When BiInCsH (P3m1) is calculated with DFT-LDA, the lowest optical phonon at the zone centre (negative if imaginary) is 57.56 cm⁻¹.
We ran optB86b-vdW on InMoHf2 (P4/mmm) (pressure: 4 GPa) and found that its volume is 19.2 Å³ per atom.